TlAgMnBr6 (space group P312) was studied in r2SCAN+U+rVV10, where its volume equals 28.0 Å³ per atom.